BeAl₂SiN₄ [#121] | AMSET without the carriers' screening of phonons (r2SCAN's bands fitted to HSE06's, with spin-orbit coupling) | hole mobility at 900 K (AMSET): 3 cm²/(V s) | peak thermoelectric power factor (PF) for holes calculated with AMSET at 900 K: 18.7 μW/(cm K²) | AMSET thermopower at 900 K for 10¹⁹ cm⁻³ hole doping: 620 μV K⁻¹ | peak p-type ZT at 900 K with an assumed lattice thermal conductivity: 1.19 | AMSET hole mobility along the second-best axis at 900 K: 3 cm²/(V s) | 1/τ_POP (holes, pure crystal, 900 K): 294.2 per ps
Sr₄PdO₆ [#167] | AMSET without the carriers' screening of phonons (r2SCAN's bands fitted to HSE06's, with spin-orbit coupling) | hole mobility at 900 K (AMSET): 0.0 cm²/(V s) | peak thermoelectric power factor (PF) for holes calculated with AMSET at 900 K: 1.2 μW/(cm K²) | AMSET thermopower at 900 K for 10¹⁹ cm⁻³ hole doping: 575 μV K⁻¹ | peak p-type ZT at 900 K with an assumed lattice thermal conductivity: 0.10 | AMSET hole mobility along the second-best axis at 900 K: 0.0 cm²/(V s) | 1/τ_POP (holes, pure crystal, 900 K): 1114.9 per ps
MgZrN₂ [#141] | AMSET without the carriers' screening of phonons (r2SCAN's bands fitted to HSE06's, with spin-orbit coupling) | hole mobility at 900 K (AMSET): 9 cm²/(V s) | peak thermoelectric power factor (PF) for holes calculated with AMSET at 900 K: 16.1 μW/(cm K²) | AMSET thermopower at 900 K for 10¹⁹ cm⁻³ hole doping: 454 μV K⁻¹ | peak p-type ZT at 900 K with an assumed lattice thermal conductivity: 0.73 | AMSET hole mobility along the second-best axis at 900 K: 9 cm²/(V s) | 1/τ_POP (holes, pure crystal, 900 K): 256.8 per ps
Ba₂YInTe₅ [#36] | AMSET without the carriers' screening of phonons (r2SCAN's bands fitted to HSE06's, with spin-orbit coupling) | hole mobility at 900 K (AMSET): 4 cm²/(V s) | peak thermoelectric power factor (PF) for holes calculated with AMSET at 900 K: 3.1 μW/(cm K²) | AMSET thermopower at 900 K for 10¹⁹ cm⁻³ hole doping: 422 μV K⁻¹ | peak p-type ZT at 900 K with an assumed lattice thermal conductivity: 0.25 | AMSET hole mobility along the second-best axis at 900 K: 4 cm²/(V s) | 1/τ_POP (holes, pure crystal, 900 K): 445.0 per ps
ScSbS₃ [#62], temperature: 900, bands: hse06, carriers: holes, doping: 19 | AMSET without the carriers' screening of phonons (r2SCAN's bands fitted to HSE06's, with spin-orbit coupling) | hole mobility at 900 K (AMSET): 2 cm²/(V s) | AMSET hole mobility along the second-best axis at 900 K: 2 cm²/(V s) | POP share of the total hole scattering rate at 900 K (pure crystal): 97 % | 1/τ_POP (holes, pure crystal, 900 K): 520.8 per ps | AMSET-calculated mobility at 900 K for a hole concentration of 10¹⁹ cm⁻³: 2 cm²/(V s) | AMSET electrical conductivity at 900 K for a hole concentration of 10¹⁹ cm⁻³: 3 S/cm
Cu₂Ga₂TeSe₃ [#5] | AMSET without the carriers' screening of phonons (r2SCAN's bands fitted to HSE06's, with spin-orbit coupling) | hole mobility at 900 K (AMSET): 24 cm²/(V s) | peak thermoelectric power factor (PF) for holes calculated with AMSET at 900 K: 30.3 μW/(cm K²) | AMSET thermopower at 900 K for 10¹⁹ cm⁻³ hole doping: 468 μV K⁻¹ | peak p-type ZT at 900 K with an assumed lattice thermal conductivity: 1.28 | AMSET hole mobility along the second-best axis at 900 K: 23 cm²/(V s) | 1/τ_POP (holes, pure crystal, 900 K): 89.1 per ps
Ba₂GeAs₂ [#14] | AMSET without the carriers' screening of phonons (r2SCAN's bands fitted to HSE06's, with spin-orbit coupling) | hole mobility at 900 K (AMSET): 4 cm²/(V s) | peak thermoelectric power factor (PF) for holes calculated with AMSET at 900 K: 4.5 μW/(cm K²) | AMSET thermopower at 900 K for 10¹⁹ cm⁻³ hole doping: 445 μV K⁻¹ | peak p-type ZT at 900 K with an assumed lattice thermal conductivity: 0.35 | AMSET hole mobility along the second-best axis at 900 K: 4 cm²/(V s) | 1/τ_POP (holes, pure crystal, 900 K): 319.9 per ps
chalcopyrite MgSnAs₂ | AMSET without the carriers' screening of phonons (r2SCAN's bands fitted to HSE06's, with spin-orbit coupling) | hole mobility at 900 K (AMSET): 24 cm²/(V s) | peak thermoelectric power factor (PF) for holes calculated with AMSET at 900 K: 29.3 μW/(cm K²) | AMSET thermopower at 900 K for 10¹⁹ cm⁻³ hole doping: 462 μV K⁻¹ | peak p-type ZT at 900 K with an assumed lattice thermal conductivity: 1.27 | AMSET hole mobility along the second-best axis at 900 K: 24 cm²/(V s) | 1/τ_POP (holes, pure crystal, 900 K): 91.5 per ps
SrTiGeO₅ [#14] | AMSET without the carriers' screening of phonons (r2SCAN's bands fitted to HSE06's, with spin-orbit coupling) | hole mobility at 900 K (AMSET): 0.0 cm²/(V s) | peak thermoelectric power factor (PF) for holes calculated with AMSET at 900 K: 1.7 μW/(cm K²) | AMSET thermopower at 900 K for 10¹⁹ cm⁻³ hole doping: 614 μV K⁻¹ | peak p-type ZT at 900 K with an assumed lattice thermal conductivity: 0.15 | AMSET hole mobility along the second-best axis at 900 K: 0.0 cm²/(V s) | 1/τ_POP (holes, pure crystal, 900 K): 1270.5 per ps
PbZrO₃ [#148] | AMSET without the carriers' screening of phonons (r2SCAN's bands fitted to HSE06's, with spin-orbit coupling) | hole mobility at 900 K (AMSET): 3 cm²/(V s) | peak thermoelectric power factor (PF) for holes calculated with AMSET at 900 K: 2.7 μW/(cm K²) | AMSET thermopower at 900 K for 10¹⁹ cm⁻³ hole doping: 408 μV K⁻¹ | peak p-type ZT at 900 K with an assumed lattice thermal conductivity: 0.21 | AMSET hole mobility along the second-best axis at 900 K: 4 cm²/(V s) | 1/τ_POP (holes, pure crystal, 900 K): 542.2 per ps
Ba2InTaO6 [Fm-3m] | AMSET without the carriers' screening of phonons (r2SCAN's bands fitted to HSE06's, with spin-orbit coupling) | hole mobility at 900 K (AMSET): 1 cm²/(V s) | peak thermoelectric power factor (PF) for holes calculated with AMSET at 900 K: 6.7 μW/(cm K²) | AMSET thermopower at 900 K for 10¹⁹ cm⁻³ hole doping: 660 μV K⁻¹ | peak p-type ZT at 900 K with an assumed lattice thermal conductivity: 0.54 | AMSET hole mobility along the second-best axis at 900 K: 1 cm²/(V s) | 1/τ_POP (holes, pure crystal, 900 K): 1101.5 per ps
ZnBe₂Se₃ [#9] | AMSET without the carriers' screening of phonons (r2SCAN's bands fitted to HSE06's, with spin-orbit coupling) | hole mobility at 900 K (AMSET): 12 cm²/(V s) | peak thermoelectric power factor (PF) for holes calculated with AMSET at 900 K: 15.5 μW/(cm K²) | AMSET thermopower at 900 K for 10¹⁹ cm⁻³ hole doping: 461 μV K⁻¹ | peak p-type ZT at 900 K with an assumed lattice thermal conductivity: 0.81 | AMSET hole mobility along the second-best axis at 900 K: 12 cm²/(V s) | 1/τ_POP (holes, pure crystal, 900 K): 182.8 per ps
Mg2CdZn2Te5 [I-4m2] | AMSET without the carriers' screening of phonons (r2SCAN's bands fitted to HSE06's, with spin-orbit coupling) | hole mobility at 900 K (AMSET): 7 cm²/(V s) | peak thermoelectric power factor (PF) for holes calculated with AMSET at 900 K: 8.5 μW/(cm K²) | AMSET thermopower at 900 K for 10¹⁹ cm⁻³ hole doping: 452 μV K⁻¹ | peak p-type ZT at 900 K with an assumed lattice thermal conductivity: 0.55 | AMSET hole mobility along the second-best axis at 900 K: 10 cm²/(V s) | 1/τ_POP (holes, pure crystal, 900 K): 228.1 per ps
SnNb2O6 [C2/c] | AMSET without the carriers' screening of phonons (r2SCAN's bands fitted to HSE06's, with spin-orbit coupling) | hole mobility at 900 K (AMSET): 2 cm²/(V s) | peak thermoelectric power factor (PF) for holes calculated with AMSET at 900 K: 1.9 μW/(cm K²) | AMSET thermopower at 900 K for 10¹⁹ cm⁻³ hole doping: 447 μV K⁻¹ | peak p-type ZT at 900 K with an assumed lattice thermal conductivity: 0.16 | AMSET hole mobility along the second-best axis at 900 K: 1 cm²/(V s) | 1/τ_POP (holes, pure crystal, 900 K): 712.7 per ps
Cu₂SnBr₆ [#148] | AMSET without the carriers' screening of phonons (r2SCAN's bands fitted to HSE06's, with spin-orbit coupling) | hole mobility at 900 K (AMSET): 1 cm²/(V s) | peak thermoelectric power factor (PF) for holes calculated with AMSET at 900 K: 5.6 μW/(cm K²) | AMSET thermopower at 900 K for 10¹⁹ cm⁻³ hole doping: 625 μV K⁻¹ | peak p-type ZT at 900 K with an assumed lattice thermal conductivity: 0.45 | AMSET hole mobility along the second-best axis at 900 K: 1 cm²/(V s) | 1/τ_POP (holes, pure crystal, 900 K): 443.9 per ps
ScIn₃S₆ [#141], temperature: 900, bands: hse06, carriers: holes, doping: 19 | AMSET without the carriers' screening of phonons (r2SCAN's bands fitted to HSE06's, with spin-orbit coupling) | hole mobility at 900 K (AMSET): 3 cm²/(V s) | AMSET hole mobility along the second-best axis at 900 K: 5 cm²/(V s) | POP share of the total hole scattering rate at 900 K (pure crystal): 95 % | 1/τ_POP (holes, pure crystal, 900 K): 379.9 per ps | AMSET-calculated mobility at 900 K for a hole concentration of 10¹⁹ cm⁻³: 3 cm²/(V s) | AMSET electrical conductivity at 900 K for a hole concentration of 10¹⁹ cm⁻³: 4 S/cm
Al₂GeS [#122] | AMSET without the carriers' screening of phonons (r2SCAN's bands fitted to HSE06's, with spin-orbit coupling) | hole mobility at 900 K (AMSET): 8 cm²/(V s) | peak thermoelectric power factor (PF) for holes calculated with AMSET at 900 K: 38.1 μW/(cm K²) | AMSET thermopower at 900 K for 10¹⁹ cm⁻³ hole doping: 600 μV K⁻¹ | peak p-type ZT at 900 K with an assumed lattice thermal conductivity: 1.68 | AMSET hole mobility along the second-best axis at 900 K: 7 cm²/(V s) | 1/τ_POP (holes, pure crystal, 900 K): 139.1 per ps
MgHg₂Se₂S [#36] | AMSET without the carriers' screening of phonons (r2SCAN's bands fitted to HSE06's, with spin-orbit coupling) | hole mobility at 900 K (AMSET): 3 cm²/(V s) | peak thermoelectric power factor (PF) for holes calculated with AMSET at 900 K: 6.6 μW/(cm K²) | AMSET thermopower at 900 K for 10¹⁹ cm⁻³ hole doping: 500 μV K⁻¹ | peak p-type ZT at 900 K with an assumed lattice thermal conductivity: 0.43 | AMSET hole mobility along the second-best axis at 900 K: 3 cm²/(V s) | 1/τ_POP (holes, pure crystal, 900 K): 475.9 per ps